triclinic NiAsO$_{3}$(10-1) (#1)
functional: r²SCAN+U
remark: may be polar
surface energy σ: 0.88 J m⁻²